DFT results

1. In3Al2AsSb4 [R3m, no. 160]: DFT (PBEsol) bulk modulus 49 GPa